OH-terminated amorphous Al2O3 (7.2 OH nm⁻²), reaction [CHO2]* + Mo(CO)6 → [CHO2]Mo(CO)5* + CO at a full inhibitor layer of HCOOH (bound by HCOOH + OH* → CHO2* + H2O; 4.5 per nm²), cell footprint 1.11 nm², gas pressure set to 10 Pa by transition-state theory on optB88-vdW//r2SCAN+rVV10 (remark: not checked against measurements; one patch of a glass that a learned potential made; the slab has a lower form; with estimated vibrations) -> kB T² d ln k/dT for the reaction from the adsorbed state at 250 °C 1.28 eV, log10 of the rate constant from the adsorbed state in s⁻¹ at 250 °C 0.4, common logarithm of the rate coefficient for the reverse process (per second) at 250 °C 7.2, log10 of the reactive uptake coefficient at 250 °C -9.9
OH-terminated amorphous SiO2 (4.1 OH nm⁻²), reaction O-H* + MoO2Cl2 → O-MoO2Cl* + HCl at a full inhibitor layer of acetic acid (bound by AcOH + OH* → C2H3O2* + H2O; 3.4 per nm²), cell footprint 1.45 nm², gas pressure set to 10 Pa by transition-state theory on optB88-vdW//r2SCAN+rVV10 (remark: not checked against measurements; one patch of a glass that a learned potential made; the slab has a lower form; with estimated vibrations) -> kB T² d ln k/dT for the reaction from the adsorbed state at 400 °C 1.41 eV, log10 of the rate constant from the adsorbed state in s⁻¹ at 400 °C 2.7, common logarithm of the rate coefficient for the reverse process (per second) at 400 °C 7.6, Arrhenius-form activation energy for release of the gaseous product from the surface at 400 °C 0.40 eV, log10 of the first-order rate constant for desorption of the gaseous product in s⁻¹ at 400 °C 12.6, log10 of the reactive uptake coefficient at 400 °C -9.2